At the r²SCAN level, Li2AgSn (Fm-3m) shows a formation enthalpy of -0.28 eV/atom.
According to r²SCAN, LiEu2SbO6 (R3) has a net spin moment of 1.20 μ_B/atom.
At the r²SCAN level, ScCoAs (Pnma) (nonmagnetic calculation) shows a volume of 14.8 A^3/atom.
According to r²SCAN, KAgF5 (P2_1) has a formation enthalpy of -1.65 eV/atom.
At the r²SCAN level, EuAuSi (I4_1md) shows a maximum local moment m_max of 6.77 μ_B, a μ_0M_s of 0.00 T, an unsigned degree of spin polarisation at E_F of 0.0 % and a min(E_non-FM) − E_FM of -1.8 meV per magnetic atom.
At the HSEsol level, Ba2IBrF2 (Pmma) shows a calculated direct gap E_g^dir of 5.10 eV, a calculated SOC-corrected band gap of 4.87 eV, a theoretical density of 5.44 g/cm^3 and an energy relative to competing phases of 14 meV/atom.
At the r²SCAN level, HfMoAs (Pnma) shows a bulk modulus B_0 of 191 GPa.
At the HSE06 level, NaMnF3 (P1) shows a formation enthalpy of -2.88 eV/atom.
According to r²SCAN, Si3O5F2 (Ama2) has a volume of 23.1 A^3/atom.
According to r²SCANh, CrO2 (C2/m) has a calculated band-gap energy of 0.00 eV.
According to r²SCAN, NdRhIn5 (P4/mmm) has a volume of 23.5 A^3/atom.
At the r²SCAN level, KCrF3 (C2/m) shows a net spin moment of 0.00 μ_B/atom.
According to r²SCAN, Er2Rh3Si (R-3m) (remark: 4f moments left out) has a net spin moment of 0.00 μ_B/atom.
According to r²SCAN, MnBe2C2 (P-3m1) has a maximum local moment m_max of 2.49 μ_B, a μ_0M_s of 0.00 T, an unsigned degree of spin polarisation at E_F of 0.0 % and a min(E_non-FM) − E_FM of -29 meV per magnetic atom.
At the r²SCAN level, LiCu3O4 (P-1) shows a formation enthalpy of -0.99 eV/atom.
At the r²SCAN level, Pb2MgF6 (I4/mmm) shows a volume of 13.4 A^3/atom.
According to r²SCAN, NaNi3O6 (P-31m) (remark: the magnetic order is undecided) has a maximum local moment m_max of 0.46 μ_B, a μ_0M_s of 0.10 T, an unsigned degree of spin polarisation at E_F of 100 % and a min(E_non-FM) − E_FM of 0.0 meV per magnetic atom.
Experiment gives FeOF (tetragonal, P42/mnm) an ordered moment of 4.8 μB (for Fe, neutron diffraction). According to r²SCAN+U, FeOF (P1) has a maximum local moment m_max of 3.92 μ_B, a μ_0M_s of 0.00 T and a min(E_non-FM) − E_FM of -185 meV per magnetic atom.
According to HSE06, Sr2HfZrO6 (Fm-3m) has a calculated band-gap energy of 5.10 eV.
At the r²SCAN level, Hf2Zr3N (R-3m) shows a net spin moment of 0.00 μ_B/atom.
At the r²SCAN+rVV10 level, CaSi2P2F2 (P3m1) shows a calculated direct gap E_g^dir of 2.40 eV.
According to HSE06+D3, Bi2TeSI2 (Pmn21) has a calculated band-gap energy of 1.80 eV.
When K2HgI4 (phase not stated) is measured, the density is 4.29 g/cm³ (298 K). According to r²SCAN+rVV10, K2HgI4 (Fd-3m) has a theoretical density of 4.18 g/cm^3, an energy relative to competing phases of 54 meV/atom and an atomisation energy per atom of 2.26 eV/atom.
According to PBEsol, Sc3Mn2P3 (P4/nmm) has a volume of 15.3 A^3/atom.
At the r²SCAN+rVV10 level, KThI4 (C2/c) shows a theoretical density of 5.42 g/cm^3, an energy relative to competing phases of -41 meV/atom, an atomisation energy per atom of 3.70 eV/atom and a Fermi-level density of states of 0.13 per eV per atom.
At the the Bethe-Salpeter equation (on r²SCAN's bands, from HSE06's gap) level, PbAl2O4 (Ama2) (gap: HSE06) shows an E_opt (lowest bright exciton, band gap from HSE06) of 4.53 eV.
According to r²SCAN, NaSiH3 (R3m) has a theoretical density of 1.24 g/cm^3 and an atomisation energy per atom of 2.60 eV/atom.
According to PBEsol+DMFT at 600 K, paramagnetic, Li2CoMnO4 (P2/m) (double counting: following, kelvin: 600) has an E_g (DMFT, paramagnetic) of 2.1 eV, a largest persistent on-site moment along one axis in the paramagnetic DMFT solution of 3.0 μ_B and a highest DMFT-calculated instantaneous local moment along the quantization axis of 3.12 μ_B.
According to r²SCAN+rVV10, Tl2MgPdF6 (I4/m) has a theoretical density of 7.17 g/cm^3 and an atomisation energy per atom of 3.98 eV/atom.
According to r²SCAN, NiFe5O8 (R-3m) has a maximum local moment m_max of 3.68 μ_B, a μ_0M_s of 0.48 T, an unsigned degree of spin polarisation at E_F of 100 % and a min(E_non-FM) − E_FM of -273 meV per magnetic atom.
At the r²SCAN level, Mn6Pt7Ga2 (I4mm) shows a formation enthalpy of -0.68 eV/atom.
At the r²SCAN level, SrMgTiO4 (P4/nmm) shows a theoretical density of 4.44 g/cm^3, an energy relative to competing phases of 71 meV/atom and an atomisation energy per atom of 6.04 eV/atom.